Computed values

tetragonal ZnLi2O2 in P-4m2 by HSE06 hybrid DFT -> net magnetic moment μ 0.00 μ_B/atom
triclinic CrSr2Cl6 in P-1 by r2SCAN+rVV10 -> net magnetic moment μ 0.00 μ_B/atom
tetragonal Bi4PdRh in P4/mmm by r2SCAN meta-GGA -> net magnetic moment μ 0.00 μ_B/atom
hexagonal Zr3Hf2Sb4 in P63/mcm by r2SCAN meta-GGA -> net magnetic moment μ 0.00 μ_B/atom
cubic PdAsS in P213 by DFT (PBE) -> net magnetic moment μ 0.00 μ_B/atom
monoclinic MnPoBr6 in C2 by r2SCAN+U+rVV10 (remark: the magnetic order is undecided) -> net magnetic moment μ 0.00 μ_B/atom
rhombohedral Li3Sb5O13 in R3 by DFT (PBEsol) -> net magnetic moment μ 0.00 μ_B/atom
cubic Cs3PO3S in P213 by r2SCAN meta-GGA -> net magnetic moment μ 0.00 μ_B/atom
cubic Co16Sc6Si7 in Fm-3m by r2SCAN meta-GGA -> net magnetic moment μ 0.00 μ_B/atom
BaPdCl4 in Pbcn by r2SCAN+rVV10 -> net magnetic moment μ 0.00 μ_B/atom
rhombohedral VAgCl6 in R-3 by r2SCAN meta-GGA -> net magnetic moment μ 0.00 μ_B/atom
LiPrS2 in I41/amd by r2SCAN meta-GGA (remark: 4f moments left out) -> net magnetic moment μ 0.00 μ_B/atom
cubic InLiK2F6 in Fm-3m by PBE0 -> net magnetic moment μ 0.00 μ_B/atom
cubic HgK2I4 in Fd-3m by r2SCAN+rVV10 -> net magnetic moment μ 0.00 μ_B/atom
tetragonal SrBeC2N4 in I-42d by r2SCAN meta-GGA -> net magnetic moment μ 0.00 μ_B/atom
orthorhombic Lu3BO6 in Cmc21 by r2SCAN meta-GGA -> net magnetic moment μ 0.00 μ_B/atom
TlCaIBr2 in Pnma by r2SCAN+rVV10 -> net magnetic moment μ 0.00 μ_B/atom
orthorhombic AlMg2LiTe4 in Pmn21 by HSEsol -> net magnetic moment μ 0.00 μ_B/atom
KNbCl6 in P21 by r2SCAN+rVV10 -> net magnetic moment μ 0.00 μ_B/atom
RbSnF3 in P31c by r2SCAN meta-GGA -> net magnetic moment μ 0.00 μ_B/atom
YOBr in Pmmn by r2SCAN meta-GGA -> net magnetic moment μ 0.00 μ_B/atom
cubic Be2IrMn in Fm-3m by r2SCAN meta-GGA -> net magnetic moment μ 0.00 μ_B/atom
monoclinic Ti2Ag3LiO6 in C2/m by r2SCAN meta-GGA -> net magnetic moment μ 0.00 μ_B/atom
Mg2UN2 in P-3m1 by r2SCAN meta-GGA (remark: the magnetic order is undecided) -> net magnetic moment μ 0.00 μ_B/atom
tetragonal URh2O6 in P42/mnm by r2SCAN meta-GGA -> net magnetic moment μ 0.00 μ_B/atom
hexagonal W5BP3 in P63/mcm by DFT (PBE) -> net magnetic moment μ 0.00 μ_B/atom
tetragonal Mn4MgSe5 in I-4 by HSE06 hybrid DFT -> net magnetic moment μ 0.00 μ_B/atom
monoclinic MnVGe2 in P21 by r2SCAN meta-GGA -> net magnetic moment μ 0.00 μ_B/atom
monoclinic slaked lime in Cm by r2SCAN+D3 -> net magnetic moment μ 0.00 μ_B/atom
NOI in Pnma by HSE06+D3 -> net magnetic moment μ 0.00 μ_B/atom
rhombohedral NbLaSr2O6 in R3 by r2SCANh -> net magnetic moment μ 0.00 μ_B/atom
triclinic IrMn4Cu3O12 in P1 by r2SCAN meta-GGA (remark: the magnetic order is undecided) -> net magnetic moment μ 0.20 μ_B/atom